| Formula | Space group | System | Method | Remark | Result |
|---|---|---|---|---|---|
| ruthenium interstitial in hydrogenated SiCN glass, 21 at.% hydrogen | - | energetically preferred site of each cell, arithmetic mean over cells | PBEsol on r²SCAN geometries | not checked against measurements; the glass is a bond-switching model; charge or spin leaves the guest in some cells; an electronic state is unsure; the guest binds to a flaw of the glass in some cells; this method may prefer other sites | (0/+) defect level above the top of the valence band 0.35 eV |
| diamond cubic Si | - | Se–Ni complex (Se$_{\mathrm{Si}}$–Ni$_{\mathrm{i}}$), spin-polarized, total moment 0 μB at charge state +2 and 1 μB at charge state +1 | DD-r²SCAN | - | (+/2+) defect level above the top of the valence band 0.39 eV; (+/2+) defect level below the bottom of the conduction band 0.76 eV |
| Ni interstitial in a-SiOCN with 11% H | - | energetically preferred site of each cell, arithmetic mean over cells | r²SCAN+rVV10 on r²SCAN geometries | not checked against measurements; the glass is a bond-switching model | (+/2+) defect level above the top of the valence band 0.53 eV; (0/+) defect level above the top of the valence band 1.25 eV; (-/0) defect level above the top of the valence band 3.62 eV |
| free-standing 2H-MoSe$_2$ monolayer with an adsorbed B atom | - | - | r²SCAN+rVV10 | the same atoms are lower as another defect; such values missed their lab check | (-/0) defect level above the top of the valence band 1.59 eV; (-/0) defect level below the bottom of the conduction band -0.02 eV; ε(0/-1) − E$_{vac}$ -3.99 eV |
| quartz (SiO$_2$) | P3$_2$21, #154 | As–S complex (As$_{\mathrm{Si}}$–S$_{\mathrm{O}}$), lowest-energy configuration for each charge state | r2SCAN meta-GGA | not checked against measurements | (0/+) defect level above the top of the valence band 3.31 eV; dε(+1/0)/dP, referenced to the VBM 82 meV/GPa; d[E$_C$ − ε(+1/0)]/dP 11 meV/GPa |
| iridium interstitial in amorphous Si$_2$N$_2$O | - | energetically preferred site of each cell, arithmetic mean over cells | PBEsol on r²SCAN geometries | not checked against measurements; a learned potential made the glass; the guest binds to a flaw of the glass in some cells | (-/0) defect level above the top of the valence band 1.21 eV |
| HfZrO4 | Pc | C on O's site next to interstitial H, on the O site with 2 Hf + 2 Zr neighbours at a mean 2.19 Å, net spin 1 μB at charge 0 and 0 μB at charge -1, in a metastable form at charge 0 | DD-r²SCAN | one charge is never the lowest (negative U) | (-/0) defect level above the top of the valence band 2.91 eV; (-/0) defect level below the bottom of the conduction band 3.42 eV |
| cubic ordered Ga$_{0.75}$Al$_{0.25}$P | P-43m, #215 | Cl interstitial (Cl$_{\mathrm{i}}$), chemically ordered alloy | G0W0 from r²SCAN + r²SCAN relaxation energies | a lower state may be missing; not converged with the cell's size; not checked against measurements | (-/+) defect level above the top of the valence band 1.50 eV |